Simulation summary

LuTaOs₂ (Fm3̄m) by DFT (r2SCAN) -> density ρ 18.11 g/cm3, energy above the lowest-energy combination of other phases 45 meV per atom, cohesive energy Ec 7.56 eV per atom, DOS(EF) 0.11 per eV per atom
La₂Rh₉Ga₆ (P6/mmm) by DFT (r2SCAN) -> density ρ 8.59 g/cm3, energy above the lowest-energy combination of other phases 153 meV per atom, cohesive energy Ec 4.98 eV per atom, DOS(EF) 0.48 per eV per atom
HoAlS₃ (R32) by r²SCAN+rVV10 -> density ρ 4.59 g/cm3, energy above the lowest-energy combination of other phases 136 meV per atom
iron(III) oxide-hydroxide (I4₁md) by r²SCAN+U -> density ρ 3.70 g/cm3, energy above the lowest-energy combination of other phases 104 meV per atom [measured: FeO(OH) (goethite (α), Pnma): density = 4.3 g/cm³]
FeNiB₂ (Pmmn) by DFT (r2SCAN) -> density ρ 7.10 g/cm3, cohesive energy Ec 5.68 eV per atom, DOS(EF) 0.384 per eV per atom
Ra₃GeO₅ (I4/mcm), treated as non-magnetic by DFT (r2SCAN) -> density ρ 8.17 g/cm3, cohesive energy Ec 5.11 eV per atom
vanadium(II) sulfide (P6₃/mmc) by DFT (r2SCAN) -> density ρ 4.40 g/cm3, cohesive energy Ec 5.13 eV per atom [measured: density = 4.89 g/cm³ (hexagonal, theoretical density)]
Cs₃Sr₂H₇ (I4/mmm) by DFT (PBE) -> density ρ 3.18 g/cm3, energy above the lowest-energy combination of other phases 20 meV per atom, cohesive energy Ec 2.10 eV per atom
LiScCl₃ (C2/c) by DFT (r2SCAN) -> density ρ 2.49 g/cm3, cohesive energy Ec 4.02 eV per atom
RbFeF₅ (Immm) by r²SCAN+U -> density ρ 3.68 g/cm3
Cs₄AsI (P4/mmm) by r²SCAN+rVV10 -> density ρ 3.65 g/cm3, cohesive energy Ec 2.15 eV per atom, DOS(EF) 0.048 per eV per atom
BaAg₂TiSe₄ (Ama2) by DFT (r2SCAN) -> density ρ 5.27 g/cm3, energy above the lowest-energy combination of other phases 46 meV per atom, cohesive energy Ec 3.93 eV per atom
CoThI4Br2 (C2) by r²SCAN+U -> density ρ 4.82 g/cm3, energy above the lowest-energy combination of other phases 36 meV per atom
CsInSnS₄ (P2₁/m) by DFT (PBE) -> density ρ 3.86 g/cm3, energy above the lowest-energy combination of other phases -16 meV per atom, cohesive energy Ec 3.38 eV per atom [measured: CsInSnS4 (α, orthorhombic): density = 3.848 g/cm³ (calculated from X-ray cell)]
orthorhombic Nd₂TiO₅ by DFT (r2SCAN) -> density ρ 5.83 g/cm3, energy above the lowest-energy combination of other phases -24 meV per atom
RuRh₅IrB₃ (Cmc2₁) by DFT (r2SCAN) -> density ρ 12.03 g/cm3, energy above the lowest-energy combination of other phases 64 meV per atom, cohesive energy Ec 6.15 eV per atom, DOS(EF) 0.92 per eV per atom
Sr₂RhAg (Fm3̄m) by DFT (r2SCAN) -> density ρ 6.18 g/cm3, cohesive energy Ec 3.13 eV per atom, DOS(EF) 0.194 per eV per atom
Ca₂CdS₃ (Immm) by r²SCAN+rVV10 -> density ρ 3.65 g/cm3, energy above the lowest-energy combination of other phases 33 meV per atom, cohesive energy Ec 4.38 eV per atom
LiB (P6/mmm) by r²SCAN+rVV10 -> density ρ 1.30 g/cm3, energy above the lowest-energy combination of other phases 133 meV per atom, cohesive energy Ec 4.06 eV per atom, DOS(EF) 0.14 per eV per atom
Cs2TlPb2 (C2/c) by DFT (PBE) -> density ρ 5.25 g/cm3, energy above the lowest-energy combination of other phases 26 meV per atom, cohesive energy Ec 2.05 eV per atom
PdPt₂I₆ (P1̄) by r²SCAN+rVV10 -> density ρ 7.20 g/cm3, cohesive energy Ec 2.99 eV per atom
Zr8Mo4O16(PO5)(PO4)7 (P1) by r²SCAN+U -> density ρ 3.14 g/cm3, energy above the lowest-energy combination of other phases 25 meV per atom
Ti₂H₅ (P4/mmm) by DFT (r2SCAN) -> density ρ 3.84 g/cm3, energy above the lowest-energy combination of other phases 100 meV per atom, cohesive energy Ec 3.37 eV per atom, DOS(EF) 0.37 per eV per atom
La2O2(CO3) (Ama2) by DFT (r2SCAN) -> density ρ 5.33 g/cm3, energy above the lowest-energy combination of other phases 23 meV per atom, cohesive energy Ec 6.74 eV per atom
ScAl₂CON (R3̄m) by DFT (r2SCAN) -> density ρ 3.51 g/cm3, energy above the lowest-energy combination of other phases 24 meV per atom, cohesive energy Ec 6.22 eV per atom
Li₂BaSrBr₆ (Pm) by BEEF-vdW -> density ρ 3.91 g/cm3
CaPu₂O₆ (C2/c) by DFT (r2SCAN) -> density ρ 9.08 g/cm3, energy above the lowest-energy combination of other phases -20 meV per atom, cohesive energy Ec 6.05 eV per atom
RbVBr₃ (P6₃/mmc) by DFT (r2SCAN) -> density ρ 4.10 g/cm3, energy above the lowest-energy combination of other phases -40 meV per atom, cohesive energy Ec 3.50 eV per atom
rock-salt barium monotelluride (Fm3̄m) by DFT (PBE) -> density ρ 4.99 g/cm3, energy above the lowest-energy combination of other phases -911 meV per atom, cohesive energy Ec 3.97 eV per atom [measured: density = 5.13 g/cm³ (298 K), cohesive energy = 707 kJ/mol (heats of formation)]
V₆PtAu (Pm3̄), treated as non-magnetic by DFT (r2SCAN) -> density ρ 10.40 g/cm3, cohesive energy Ec 4.92 eV per atom, DOS(EF) 1.66 per eV per atom
CuUBr₄ (C2/m) by r²SCAN+rVV10 -> density ρ 5.61 g/cm3, energy above the lowest-energy combination of other phases 136 meV per atom, cohesive energy Ec 3.88 eV per atom
L12 trititanium aluminide by DFT (r2SCAN) -> density ρ 4.29 g/cm3, energy above the lowest-energy combination of other phases 30 meV per atom, DOS(EF) 1.00 per eV per atom [measured: Ti3Al (α2, D0_19, P63/mmc): density = 4.183 g/cm³]